formula  symmetry  case  method  remark  result
aluminum  Fm-3m  randomly placed Nb atoms on Al sites, 5.8 defects per 100 lattice sites  r2SCAN on PBEsol geometries  -  approximate relative contribution of aluminum to the PDOS at E_F 58 %; approximate relative contribution of niobium to the PDOS at E_F 42 %
tantalum  Im-3m  randomly placed Ar atoms on Ta sites, 3.0 defects per 100 lattice sites  r2SCAN on PBEsol geometries  many defects may have changed form on relaxing  approximate relative contribution of tantalum to the PDOS at E_F 100 %; approximate relative contribution of argon to the PDOS at E_F 0.0 %
copper  Fm-3m  randomly placed Ga atoms on Cu sites, 2.9 defects per 100 lattice sites  r2SCAN on PBEsol geometries  -  approximate relative contribution of copper to the PDOS at E_F 97 %; approximate relative contribution of gallium to the PDOS at E_F 3 %
tungsten  Im-3m  randomly placed S atoms on W sites, 3.0 defects per 100 lattice sites  r2SCAN on PBEsol geometries  -  approximate relative contribution of tungsten to the PDOS at E_F 99 %; approximate relative contribution of sulfur to the PDOS at E_F 1 %